Calculated properties

Compound, Case, Theory, Minimum Te–Br distance between central atom and ligand [Å], Longest center-to-ligand Te–Br distance [Å], Minimum bond angle θ(Br–Te–Br) [degrees], Largest Br–Te–Br bond angle [degrees]
gaseous TeBr4, name: tellurium tetrabromide, ωB97X-D3(BJ), 2.432, 2.584, 89, 177